With GW (G0W0 from LDA), we obtain for rock salt RbCl (in the KCl lattice) a calculated energy gap of 8.04 eV. Measurements on unstrained RbCl (rocksalt, Fm-3m) find a band gap of 8.2 eV (80 K, direct, Γ15(3/2)-Γ1 interband threshold, optical absorption).